rev-vdW-DF2 predicts that WS2F2 in Cmcm (remark: doubtful: two programs disagree under rev-vdW-DF2) has a volume per atom of 20.4 Å3/atom. PBEsol+SOC predicts that tetragonal CoIr<sub>4</sub>Ta<sub>3</sub> in #123 has a near-Fermi-level density of states (DOS, window half-width ≈ 0.2 eV) of 0.966 states/eV per atom, a maximum atom-resolved spin moment of 1.827 μ_B and a largest single-atom μ<sub>orb</sub> (magnitude) of 0.062 μ_B.